Computed values

When NaLi2BrI2 (I4/mmm) (at 2 GPa) is calculated with HSE06, the theoretical band gap is 5.31 eV. When Ga7P3Bi2Sb2 (R3m) (at the lattice parameters of In7P3Bi2Sb2) is calculated with LDA, the density of states within about 0.4 eV of the Fermi level is 0.180 states/eV per atom. When ScPtF6 (P-1) is calculated with HSE06, the formation energy is -2.60 eV per atom. We ran PET-OMat-S (machine-learned potential) on LaCu2Ga3 (P6/mmm) ((10-10) biaxial strain, ε = -0.8%) and found that its lowest optical phonon at the zone centre (negative if imaginary) is 72.48 cm⁻¹. We ran r2SCAN on In5GaAsPSb4 (Cm) (+1% strain applied along the [100] axis) and found that its longest distance from Sb to its first shell of neighbours is 2.862 Å and its mean transverse strain is -0.325 %. We ran PBEsol+DMFT on TaNbSi3C5 (P3m1) and found that its largest lasting moment of a d shell in the paramagnet is 0.105 μB, its largest instantaneous moment of a d shell is 1.627 μB and its mass enhancement of the quasiparticles is 1.026. When Rb2Ra2SO2 (C2/m) is calculated with r²SCANh, the energy of mixing from Rb2Ra2O3 and Rb2Ra2S3 in the C2/m structure is -8.386 meV/atom. When Pt8NiAu (P4/m) is calculated with PBEsol+SOC (remark: doubtful), the magnetic moment is 0.00 μB per atom.